With DFT-r2SCAN, we obtain for Mg1 O4 Zn3 [Pm3̄m] a magnetic moment of 0.00 μ_B/atom.
With DFT-r2SCAN, we obtain for B6 Nb2 Ta3 [Cmmm] a mean atomic volume of 10.7 Å³ per atom.
Calculations on the (0001) surface of Ca1 P2 Zn2 [P3̄m1] with DFT-r2SCAN yield a surface formation energy of 0.57 J/m2.
With DFT-r2SCAN, we obtain for Al2 O5 Sn1 [Cmcm] a mean atomic volume of 10.9 Å³ per atom.